First-principles data

Calculations on the gas-phase reaction e + CHFClI → CHClI + F⁺ + 2e with CCSD(T)//ωB97X-D3(BJ) yield a 0 K thermochemical threshold energy of 21.83 eV.
With B2GP-PLYP-D3(BJ)//ωB97X-D3(BJ), we obtain for the gas-phase dissociative electron attachment e⁻ + SiMeI2 → SiI2 + CH3⁻ (remark: not checked against measurements) a 0 K thermochemical threshold energy of 2.16 eV.
Calculations on Cl atom elimination from ZrOCl₂ upon gas-phase electron capture to leave the ZrOCl⁻ anion with CCSD(T)//ωB97X-D3(BJ) (remark: not checked against measurements) yield a 0 K thermochemical threshold energy of 3.35 eV.
With PBE0-D3(BJ)//ωB97X-D3(BJ), we obtain for gas-phase CO⁺ formation via e⁻ + Mo(CO)₄(OH₂) → Mo(CO)₃(OH₂) + CO⁺ + 2e⁻ (remark: not checked against measurements) a 0 K thermochemical threshold energy of 15.62 eV.
Calculations on the gas-phase DEA channel SiH₃(NiPr₂) + e⁻ → SiH₃ + NiPr₂⁻ with B2GP-PLYP-D3(BJ)//ωB97X-D3(BJ) (remark: not checked against measurements) yield a 0 K thermochemical threshold energy of 2.99 eV.
With PBE0-D3(BJ)//ωB97X-D3(BJ), we obtain for the gas-phase dissociative ionization e⁻ + Mo(C4H6)(CO)2 → Mo(CO)2⁺ + 1,3-C4H6 + 2 e⁻ (ligand: butadiene) (remark: not checked against measurements) a 0 K thermochemical threshold energy of 10.11 eV.
With PBE0-D3(BJ)//ωB97X-D3(BJ), we obtain for the gas-phase ion-pair formation e⁻ + CFClI → CFCl⁺ + I⁻ + e⁻ (remark: not checked against measurements) a 0 K thermochemical threshold energy of 8.46 eV.
Calculations on the gas-phase dissociative electron attachment e⁻ + WO2(OH)(OtBu) → WO2(OH)⁻ + OtBu with B2GP-PLYP-D3(BJ)//ωB97X-D3(BJ) (remark: not checked against measurements) yield a 0 K thermochemical threshold energy of 2.93 eV.